* an S vacancy with added H near the interface of amorphous HfO2 on monolayer WS2, 1.5 Å into the monolayer WS2 from interface 1: r²SCAN+rVV10 (remark: one site in one model; the passivant doesn't stay bonded at the defect; its depth differs with its charge; not checked against measurements) binding energy (positive if bound) relative to interstitial H 0.4 Å into the monolayer WS2 (Fermi level at the VBM of monolayer WS2) 0.11 eV, binding energy (positive if bound) relative to interstitial H 0.4 Å into the monolayer WS2 (Fermi level at mid-gap of monolayer WS2) 0.11 eV, binding energy (positive if bound) relative to interstitial H 0.4 Å into the monolayer WS2 (Fermi level at the CBM of monolayer WS2) 0.33 eV